one-shot HSE06 on r2SCAN+rVV10 orbitals and geometries run on unsupported 6-cation-layer (010) slab cleaved from ferroelectric o-Hf0.5Zr0.5O2 (Pca21), polar axis c, Hf and Zr in alternate planes, with 2 HF taken up on each face per 27 Å² cell (remark: not checked against measurements; the bare film is only metastable) finished: binding energy per adsorbed HF relative to the pristine film (negative for favorable binding) = -2.211 eV
one-shot HSE06 on r2SCAN+rVV10 orbitals and geometries run on unsupported 8-cation-layer (011) slab cleaved from ferroelectric o-HfO2 (Pca21), polar axis c, with 1 × (O replaced by N on the positive face and O replaced by F on the negative face) per 37 Å² cell (remark: not checked against measurements; the bare film is only metastable) finished: energy change from the bare film (per pair of charges put on the faces, taking up HF and NH3 and giving off H2O, negative if favorable) = -0.112 eV, IP − IP_bare (each from the bulk valence band edge and averaged over both faces) = 0.19 eV